Simulation summary

With r²SCAN+rVV10//rev-vdW-DF2, we obtain for CH3O(ads) on Ru(0001) with an initial EtCp coverage of 1.3 per nm² (1.59 nm² cell) (remark: the same calculation in rev-vdW-DF2 missed its lab check on clean surfaces) a formation energy E_f with respect to gaseous CH4, H2O and H2 of 0.45 eV. With rev-vdW-DF2, we obtain for Si adatom on Mo(111) (remark: this method missed its lab check) a ΔE_form (ref. SiH4(g) and H2(g)) of -1.89 eV. With DD-PBE0, we obtain for an interstitial N2 molecule in amorphous InGaZnO4 of low density (5.53 g/cm³) (at a site beside a void where it rests at charge 0 as an N2 molecule, with N bonded to no metal, and N bonded to no metal, Fermi level at the conduction band minimum, against N2 gas) (remark: a learned potential made the glass; not checked against measurements; without dispersion; one site in one model) an E_form, charge state 0 of 0.11 eV.